DFT results

* Fe4Mn3 (100) (C2/m), film 8.0 angstroms in thickness: PBEsol mean NN distance 2.362 Å, geometric slab thickness excluding atomic radii 6.731 Å, closest atom–atom distance 2.338 Å
* AuPdLaCa, film, in (110) orientation,, ~10 Å thick, outermost Au replaced by Ag: PBEsol mean NN distance 2.909 Å, thickness between the outermost atoms 7.894 Å, nearest-neighbour separation between a substitutional atom and the host film 3.006 Å
* Ti3Ge2 (P4/mbm), (100) surface, 6.7 Å film: r²SCAN mean NN distance 2.597 Å, geometric slab thickness excluding atomic radii 5.360 Å, closest atom–atom distance 2.577 Å
* Sc2AsSe, film, in (11-20) orientation,, approx. thickness: 10 Å, orientation: {110} (parent cubic basis), substitution: Bi for outermost Sc: PBEsol mean NN distance 2.684 Å, thickness between the outermost atoms 8.967 Å, nearest-neighbour separation between a substitutional atom and the host film 2.729 Å